{"compound": "alpha-quartz silica", "system": "iron incorporated on the silicon sublattice, charge 0, spin 2, about C2 symmetry, nucleus: O with 1 Si at 1.62 Å and 1 Fe at 1.74 Å, 1.74 Å from the atom with the most spin, mean of 2 alike", "method": "r²SCAN on HSE06 geometries", "quadrupole coupling eQVzz/h of ¹⁷O [MHz]": -4.39, "net spin on the atom (in its Voronoi cell) [electrons]": 0.140}
{"compound": "m-hafnium oxide", "system": "carbon incorporated on the oxygen sublattice neighboring carbon incorporated on the oxygen sublattice, charge +1, spin 1/2, on the O site with 3 Hf at a mean 2.08 Å and the O site with 3 Hf at a mean 2.08 Å, about C1 symmetry, nucleus: O with 4 Hf at 2.13 to 2.30 Å, 2.73 Å from the atom with the most spin", "method": "r²SCAN on HSE06 geometries", "quadrupole coupling eQVzz/h of ¹⁷O [MHz]": -0.91, "net spin on the atom (in its Voronoi cell) [electrons]": 0.017}
{"compound": "sapphire (alumina)", "system": "interstitial aluminum, charge 0, spin 1/2, about C3 symmetry, nucleus: O with 4 Al at 1.83 to 2.02 Å, 3.67 Å from the atom with the most spin, mean of 3 alike", "method": "r²SCAN on HSE06 geometries", "remark": "the state is in doubt", "quadrupole coupling eQVzz/h of ¹⁷O [MHz]": 1.93, "net spin on the atom (in its Voronoi cell) [electrons]": 0.003}